Computed values

r2SCAN+rVV10 gives the band of the Si-N stretch of NH2 bonded to Hf and Si (one mode per cell) at the reacting site after the step N-H* + Hf(NEtMe)4 → N-Hf(NEtMe)3* + HNEtMe on (101) surface of α-cristobalite SiO2 with 4.9 NH2 groups per nm² (supercell cross-section 1.6 nm²) (remark: such values missed their lab check in r2SCAN+rVV10; one of several forms of this termination; the product may have lower forms; less sure, as it couples to atoms that were held) a harmonic wavenumber of 791 cm-1 and a harmonic wavenumber with D in place of H of 771 cm-1.